t-HfO2 (101) slab in vacuum (P42/nmc, 6 cation layers), bare slab with 2 La replacing Hf in the second cation layer and 1 oxygen vacancy per 45 Å² in-plane cell, indices in the 3.6 × 3.6 × 5.2 Å basis
functional: LDA on r2SCAN+rVV10 geometries
remark: the same calculation in r2SCAN+rVV10 missed its lab check; the doped film is only metastable; includes the doped film's leaving its phase with the dopants in the middle
La segregation energy with respect to the middle of the slab (negative values favour segregation): 0.025 eV per La

isolated slab with 6 metal-atom layers built from bulk ferroelectric Pca21 ZrO2 in the (100) orientation, polar axis c, 1×2 cell, bare, doped with 1 La for Zr and 1 interstitial H per 51 Å² cell, dopants in the outermost cation layer
functional: r2SCAN+rVV10
remark: this method missed its lab check; the doped film is only metastable
La segregation energy with respect to the middle of the slab (negative values favour segregation): -2.454 eV per La

t-Hf0.5Zr0.5O2 (101) slab in vacuum (P42/nmc, 6 cation layers), indexed on a 3.6 × 3.6 × 5.2 Å cell, Hf and Zr in alternate planes, bare, doped with 2 La for Hf and 1 O vacancy per 45 Å² cell, dopants in the outermost cation layer
functional: LDA on r2SCAN+rVV10 geometries
remark: the same calculation in r2SCAN+rVV10 missed its lab check; the doped film is only metastable; includes the doped film's leaving its phase with the dopants in the middle
La segregation energy with respect to the middle of the slab (negative values favour segregation): -0.823 eV per La